{"formula": "La4Fe2Sn5", "sg": "P-1", "xc": "r²SCAN", "electron occupation of the 5d subshell per lanthanum atom": 2.2, "occupied La 5d band center relative to the Fermi level [eV]": -2.01, "electron occupation of the 4f subshell per lanthanum atom": 0.1, "occupied La 4f band center relative to the Fermi level [eV]": -1.41, "electron occupation of the 3d subshell per iron atom": 6.7, "occupied Fe 3d band center relative to the Fermi level [eV]": -2.51}
{"formula": "ScMoAl", "sg": "Imma", "xc": "r²SCAN", "width of the hyperbolic region [eV]": 0.00, "average interband contribution to Im(ε) in the 800–2500 nm range": 39}
{"formula": "La2FeIr4Ge3", "sg": "P-4m2", "xc": "r²SCAN", "d ln M/d ln V": 0.66, "bulk modulus B [GPa]": 160}
{"formula": "hexagonal Hf4GaSnN2", "sg": "P-6m2, #187", "xc": "r²SCAN", "volume-normalized absorption cross section of a small nanosphere in water (400–700 nm) [μm²/μm³]": 13, "volume-normalized absorption cross section of a small nanosphere in water (700–1350 nm) [μm²/μm³]": 5.9}
{"formula": "rhombohedral Li2CaPbCl6", "sg": "R3, #146", "xc": "r²SCAN shifted to the HSE06 gap + SOC", "energy at which direct absorption first reaches 1 per micrometre [eV]": 4.50, "calculated absorption threshold measured from the band-gap energy [eV]": 0.00, "energy at which direct absorption first reaches 10 per micrometre [eV]": 4.56, "α_dir(589 nm) [per μm]": 0.00, "η_max of an ideal 0.5 μm thick solar cell (direct transitions only) [%]": 0.0}
{"formula": "monoclinic Tl2Sr(SeO3)2", "sg": "C2/m, #12", "xc": "r²SCAN+rVV10", "E_form [eV/atom]": -1.42}
{"formula": "tetragonal Ag9In2Ga", "sg": "P4/mmm, #123", "xc": "r²SCAN", "distance between nearest silver atoms [Å]": 2.88, "minimum Ag–Ga interatomic distance [Å]": 2.88, "minimum Ag–In interatomic distance [Å]": 2.92}
{"formula": "cubic TiVW2", "sg": "F-43m, #216", "xc": "r²SCAN", "imaginary dielectric function ε_2 (interband only) at 0.5 eV": 96, "imaginary dielectric function ε_2 (interband only) at 0.75 eV": 81, "imaginary dielectric function ε_2 (interband only) at 1 eV": 46, "imaginary dielectric function ε_2 (interband only) at 1.25 eV": 25, "imaginary dielectric function ε_2 (interband only) at 1.5 eV": 21, "imaginary dielectric function ε_2 (interband only) at 2 eV": 21}
{"formula": "monoclinic AgCuBr2", "sg": "Cm, #8", "xc": "HSE06", "calculated band gap [eV]": 2.40}
{"formula": "tetragonal CaNi2Al2", "sg": "P4/nmm, #129", "xc": "r²SCAN", "electron occupation of the 3d subshell per nickel atom": 9.0, "occupied Ni 3d band center relative to the Fermi level [eV]": -1.98, "electron occupation of the 3p subshell per aluminum atom": 2.5, "occupied Al 3p band center relative to the Fermi level [eV]": -2.84}
{"formula": "trigonal LiCdSbF6", "sg": "P312, #149", "xc": "r²SCAN", "density-of-states mass of conduction electrons [m₀]": 0.76, "effective density of states in the conduction band at 300 K [cm^-3]": 1.7e+19, "energy separation to the next conduction band [eV]": 1.71, "hole effective mass m_h* [m₀]": 1.4, "m_h* (DOS) [m₀]": 2.1, "VB effective density of states at 300 K [cm^-3]": 7.9e+19}
{"formula": "monoclinic KCuPuSeS2", "sg": "P21/m, #11", "xc": "r²SCAN+rVV10", "charge-current spin polarization P_j [%]": -33}